Calculations on lanthanum-site magnesium in hexagonal La2O3 (space group P-3m1) with hybrid DFT (HSE06) (remark: this charge state isn't settled) yield a nearest-neighbour Mg–O distance, charge state +3 of 1.94 Å and a magnesium displacement from the lattice site in the +3 charge state of 0.80 Å.